Simulation summary

Ag3NbS2Te2 (space group Cmm2)
functional: HSE
computed bandgap energy: 1.80 eV

Zr2S2SeTe (space group No. 156), (0001) in-plane biaxial strain of +1.5%, no out-of-plane cell relaxation
functional: r²SCAN+D3(BJ)
computed bandgap energy: 0.00 eV

Rb3ClI2 (space group P-3m1)
functional: HSE
computed bandgap energy: 4.78 eV

Rb2TeO2F4 (space group No. 87), -0.8% [001] uniaxial strain
functional: LDA
mean atomic volume: 16.3 A^3/atom

BaIn2 (space group No. 74)
functional: r²SCAN
density of states N(E) averaged over approximately E_F ± 0.2 eV: 0.191 states/eV per atom

BaAu3Ge (space group No. 107)
functional: r²SCAN+SOC
mean atomic volume: 23.2 A^3/atom

IrPdCuGa (space group No. 216), at 5 GPa
functional: LDA
density of states N(E) averaged over approximately E_F ± 0.2 eV: 0.331 states/eV per atom
average v_F: 5.888 10⁵ m/s

MgCd2C3N6 (space group No. 12)
functional: PET-OMAD-S (machine-learned potential)
bulk modulus B: 95 GPa